We ran r2SCAN+rVV10, without spin-orbit coupling, averaged at 300 K, over all directions on NaBi5Ta4O18 (Cm) and found that its average hole effective mass is 3.64 m₀.